Computed values

crystal, symmetry, functional, remark, formation energy [eV per atom]
Ni3GeS4, Pmm2, SevenNet-l3i5 (machine-learned potential), -, -0.32
TiTa2GeC4, R3m, PET-OMAD-S (machine-learned potential), -, -0.22
NbW3S7Se, P3m1, SCAN, doubtful: it includes the strain energy of another functional's geometry, -0.87
ScVFe2C (scandium vanadium iron carbide), P4/mmm, RPA@PBEsol, doubtful: it includes the strain energy of another functional's geometry, -0.05
intermetallic VAu3, I4/mmm, DFT (LDA), not the ground state; doubtful: it includes the strain energy of another functional's geometry, 0.10
HgIn4As4S, R3m, SOGGA, -, -0.16
Ba3GeO5, P-43m, OFR2, -, -2.54
Hf2CdC (hafnium cadmium carbide), Cmcm, PET-OMAD-S (machine-learned potential), -, -0.62
TaMoW4, C2/m, RPA@r2SCAN, -, -0.05
Bi2LaAlO6 (bismuth lanthanum aluminum oxide), P4/mmm, WC, doubtful: it includes the strain energy of another functional's geometry, -1.63
intermetallic Zr3TiBi4, P3m1, DFT-r2SCAN, -, -0.33
intermetallic CeAu2In, Fm-3m, AM05, -, -0.60
elpasolite Cs2LiLaI6, -, DFT-PBEsol, -, -1.66
Sc4InGaN2 (scandium indium gallium nitride), P-6m2, BEEF-vdW, -, -1.17
K4Ta3NbO12 (potassium tantalum niobium oxide), Im-3m, SevenNet-0 (machine-learned potential), -, -2.64
W2ZrS5Te, Cm, r2SCAN+D3(BJ), -, -1.00